compound, case, method, "mag. moment on the S (atomic spheres, 127.1 fs) [μB]"
"initially bare Cu(111), then modified (added S: 13.7 per nm²)", "recoil ejection of S from the surface, kick along the outward normal to the S atom, which has 4 S-Cu bonds to the surface and is outermost, 0.66 nm² cell at 0 K, one trajectory after a recoil of 7.492 eV", r²SCAN molecular dynamics, 1.07